Computed values

We ran G0W0@ωB97X-D3(BJ)//ωB97X-D3(BJ) on gaseous GeMe3(CH2Ph) (name: (benzyl)trimethylgermane) and found that its ionization energy of occupied level 1, counted from the highest, degenerate levels grouped is 8.4 eV, its ionization energy of occupied level 2, counted from the highest, degenerate levels grouped is 9.0 eV, its ionization energy of occupied level 3, counted from the highest, degenerate levels grouped is 10.5 eV, its ionization energy of occupied level 4, counted from the highest, degenerate levels grouped is 10.7 eV, its ionization energy of occupied level 5, counted from the highest, degenerate levels grouped is 12.0 eV and its ionization energy of occupied level 6, counted from the highest, degenerate levels grouped is 12.6 eV.

We ran G0W0@ωB97X-D3(BJ)//ωB97X-D3(BJ) on gaseous SiF3(NEt2) (name: (diethylamino)trifluorosilane) and found that its ionization energy of occupied level 1, counted from the highest, degenerate levels grouped is 9.5 eV, its ionization energy of occupied level 2, counted from the highest, degenerate levels grouped is 12.5 eV, its ionization energy of occupied level 3, counted from the highest, degenerate levels grouped is 12.9 eV, its ionization energy of occupied level 4, counted from the highest, degenerate levels grouped is 13.5 eV, its ionization energy of occupied level 5, counted from the highest, degenerate levels grouped is 13.6 eV and its ionization energy of occupied level 6, counted from the highest, degenerate levels grouped is 13.9 eV.

When gaseous Si(OH)(OEt)3 (name: triethoxy(hydroxy)silane) is calculated with G0W0@ωB97X-D3(BJ)//ωB97X-D3(BJ), the ionization energy of occupied level 1, counted from the highest, degenerate levels grouped is 10.5 eV, the ionization energy of occupied level 2, counted from the highest, degenerate levels grouped is 10.8 eV, the ionization energy of occupied level 3, counted from the highest, degenerate levels grouped is 11.1 eV, the ionization energy of occupied level 4, counted from the highest, degenerate levels grouped is 11.5 eV, the ionization energy of occupied level 5, counted from the highest, degenerate levels grouped is 11.8 eV and the ionization energy of occupied level 6, counted from the highest, degenerate levels grouped is 12.5 eV.

We ran G0W0@ωB97X-D3(BJ)//ωB97X-D3(BJ) on gaseous BI (name: boron monoiodide) and found that its ionization energy of occupied level 1, counted from the highest, degenerate levels grouped is 9.6 eV, its ionization energy of occupied level 2, counted from the highest, degenerate levels grouped is 11.1 eV and its ionization energy of occupied level 3, counted from the highest, degenerate levels grouped is 15.1 eV.

When gaseous ZnCl(Me-amd) (name: chloro(N,N'-dimethylacetamidinato)zinc) is calculated with G0W0@ωB97X-D3(BJ)//ωB97X-D3(BJ), the ionization energy of occupied level 1, counted from the highest, degenerate levels grouped is 8.3 eV.

When gaseous MoSF4 (name: tetrafluorosulfidomolybdenum) is calculated with G0W0@ωB97X-D3(BJ)//ωB97X-D3(BJ) (remark: not checked against measurements), the ionization energy of occupied level 1, counted from the highest, degenerate levels grouped is 12.1 eV, the ionization energy of occupied level 2, counted from the highest, degenerate levels grouped is 13.6 eV, the ionization energy of occupied level 3, counted from the highest, degenerate levels grouped is 14.4 eV, the ionization energy of occupied level 4, counted from the highest, degenerate levels grouped is 15.1 eV, the ionization energy of occupied level 5, counted from the highest, degenerate levels grouped is 15.5 eV and the ionization energy of occupied level 6, counted from the highest, degenerate levels grouped is 16.1 eV.

When gaseous TiF(NMe2) (name: (dimethylamido)fluorotitanium) is calculated with G0W0@ωB97X-D3(BJ)//ωB97X-D3(BJ) (remark: not checked against measurements), the ionization energy of occupied level 1, counted from the highest, degenerate levels grouped is 6.7 eV, the ionization energy of occupied level 2, counted from the highest, degenerate levels grouped is 7.8 eV, the ionization energy of occupied level 3, counted from the highest, degenerate levels grouped is 8.7 eV, the ionization energy of occupied level 4, counted from the highest, degenerate levels grouped is 11.3 eV, the ionization energy of occupied level 5, counted from the highest, degenerate levels grouped is 13.4 eV and the ionization energy of occupied level 6, counted from the highest, degenerate levels grouped is 13.5 eV.

When gaseous CuCl(C2H4) (name: chloro(ethylene)copper) is calculated with G0W0@ωB97X-D3(BJ)//ωB97X-D3(BJ) (remark: not checked against measurements), the ionization energy of occupied level 1, counted from the highest, degenerate levels grouped is 9.6 eV, the ionization energy of occupied level 2, counted from the highest, degenerate levels grouped is 9.7 eV, the ionization energy of occupied level 3, counted from the highest, degenerate levels grouped is 9.9 eV, the ionization energy of occupied level 4, counted from the highest, degenerate levels grouped is 10.8 eV, the ionization energy of occupied level 5, counted from the highest, degenerate levels grouped is 10.8 eV and the ionization energy of occupied level 6, counted from the highest, degenerate levels grouped is 11.2 eV.

When gaseous PtOBr2 (name: dibromooxoplatinum) is calculated with G0W0@ωB97X-D3(BJ)//ωB97X-D3(BJ) (remark: not checked against measurements; a ground state's spin is unsure), the ionization energy of occupied level 1, counted from the highest, degenerate levels grouped is 10.0 eV, the ionization energy of occupied level 2, counted from the highest, degenerate levels grouped is 10.0 eV, the ionization energy of occupied level 3, counted from the highest, degenerate levels grouped is 10.2 eV, the ionization energy of occupied level 4, counted from the highest, degenerate levels grouped is 10.8 eV, the ionization energy of occupied level 5, counted from the highest, degenerate levels grouped is 11.0 eV and the ionization energy of occupied level 6, counted from the highest, degenerate levels grouped is 11.3 eV.

When gaseous Se(NH2) (name: amidoselenium) is calculated with G0W0@ωB97X-D3(BJ)//ωB97X-D3(BJ) (remark: not checked against measurements), the ionization energy of occupied level 1, counted from the highest, degenerate levels grouped is 8.7 eV, the ionization energy of occupied level 2, counted from the highest, degenerate levels grouped is 8.8 eV, the ionization energy of occupied level 3, counted from the highest, degenerate levels grouped is 9.1 eV, the ionization energy of occupied level 4, counted from the highest, degenerate levels grouped is 11.2 eV, the ionization energy of occupied level 5, counted from the highest, degenerate levels grouped is 12.6 eV and the ionization energy of occupied level 6, counted from the highest, degenerate levels grouped is 14.2 eV.

When gaseous OsO2F (name: fluorodioxoosmium) is calculated with G0W0@ωB97X-D3(BJ)//ωB97X-D3(BJ) (remark: not checked against measurements), the ionization energy of occupied level 1, counted from the highest, degenerate levels grouped is 10.4 eV, the ionization energy of occupied level 2, counted from the highest, degenerate levels grouped is 10.6 eV, the ionization energy of occupied level 3, counted from the highest, degenerate levels grouped is 11.0 eV, the ionization energy of occupied level 4, counted from the highest, degenerate levels grouped is 13.2 eV, the ionization energy of occupied level 5, counted from the highest, degenerate levels grouped is 13.9 eV and the ionization energy of occupied level 6, counted from the highest, degenerate levels grouped is 14.1 eV.

We ran G0W0@ωB97X-D3(BJ)//ωB97X-D3(BJ) on gaseous Se(OiPr)2 (name: diisopropoxoselenium) and found that its ionization energy of occupied level 1, counted from the highest, degenerate levels grouped is 8.5 eV, its ionization energy of occupied level 2, counted from the highest, degenerate levels grouped is 10.4 eV, its ionization energy of occupied level 3, counted from the highest, degenerate levels grouped is 10.5 eV, its ionization energy of occupied level 4, counted from the highest, degenerate levels grouped is 11.8 eV, its ionization energy of occupied level 5, counted from the highest, degenerate levels grouped is 11.8 eV and its ionization energy of occupied level 6, counted from the highest, degenerate levels grouped is 12.9 eV.

When gaseous BF2(OH2) (name: aquadifluoroboron) is calculated with G0W0@ωB97X-D3(BJ)//ωB97X-D3(BJ) (remark: not checked against measurements), the ionization energy of occupied level 1, counted from the highest, degenerate levels grouped is 8.1 eV, the ionization energy of occupied level 2, counted from the highest, degenerate levels grouped is 14.7 eV, the ionization energy of occupied level 3, counted from the highest, degenerate levels grouped is 14.8 eV, the ionization energy of occupied level 4, counted from the highest, degenerate levels grouped is 15.0 eV, the ionization energy of occupied level 5, counted from the highest, degenerate levels grouped is 15.2 eV and the ionization energy of occupied level 6, counted from the highest, degenerate levels grouped is 15.8 eV.

We ran G0W0@ωB97X-D3(BJ)//ωB97X-D3(BJ) on gaseous SOBr2 (name: thionyl bromide) and found that its ionization energy of occupied level 1, counted from the highest, degenerate levels grouped is 10.6 eV, its ionization energy of occupied level 2, counted from the highest, degenerate levels grouped is 10.9 eV, its ionization energy of occupied level 3, counted from the highest, degenerate levels grouped is 11.3 eV, its ionization energy of occupied level 4, counted from the highest, degenerate levels grouped is 11.7 eV, its ionization energy of occupied level 5, counted from the highest, degenerate levels grouped is 12.4 eV and its ionization energy of occupied level 6, counted from the highest, degenerate levels grouped is 12.4 eV.

When gaseous SbMe2(NHtBu) (name: (tert-butylamido)dimethylantimony) is calculated with G0W0@ωB97X-D3(BJ)//ωB97X-D3(BJ), the ionization energy of occupied level 1, counted from the highest, degenerate levels grouped is 8.6 eV.

When gaseous ZrS (name: zirconium monosulfide) is calculated with G0W0@ωB97X-D3(BJ)//ωB97X-D3(BJ) (remark: not checked against measurements; a ground state's spin is unsure; spin-contaminated), the ionization energy of occupied level 1, counted from the highest, degenerate levels grouped is 7.0 eV, the ionization energy of occupied level 2, counted from the highest, degenerate levels grouped is 9.4 eV, the ionization energy of occupied level 3, counted from the highest, degenerate levels grouped is 9.9 eV, the ionization energy of occupied level 4, counted from the highest, degenerate levels grouped is 19.2 eV and the ionization energy of occupied level 5, counted from the highest, degenerate levels grouped is 37.2 eV.